First-principles data

thorite (ThSiO4)
functional: PBEsol
shear modulus (Hill average): 59.79 GPa
Young's modulus (Hill average): 161.1 GPa
elastic constant C11: 315.0 GPa
elastic constant C12: 50.64 GPa
elastic constant C13: 123.6 GPa
elastic constant C33: 390.5 GPa

SnGeSiN4 in Pm, monoclinic, neutral V_Sn (site 1 of 2), 28-site supercell
functional: optB88-vdW
remark: doubtful: the moment doesn't fit the electron count, so bands are partly filled on this k-mesh
net spin moment of the cell: 2.924 μB
largest spin moment on one atom: 0.624 μB

SnO in Pmn21, sheet, 3 layers
functional: PBE+D3(BJ)
electron affinity: 3.29 eV
experimental value: SnO (P4/nmm): electron affinity = 3.8 eV (printed film about 4 nm thick, UPS)

In2Ga2AlAs5 in Cm, Pb substituting for In (site 1 of 2), 1 in 6
functional: PET-MAD-S 1.6 (machine-learned potential)
substitution energy: 1.26 eV